Simulation summary

DFT (r2SCAN) predicts that orthorhombic Sc4GeCBi (Cmcm, No. 63) has a C_abs/V of a small sphere in water (400–700 nm) of 13 μm²/μm³ and a C_abs/V of a small sphere in water (700–1350 nm) of 5.9 μm²/μm³. DFT (r2SCAN) predicts that monoclinic NiAsF (P21, No. 4) has a closest Ni–F contact distance of 1.97 Å and a closest Ni–As contact distance of 2.37 Å.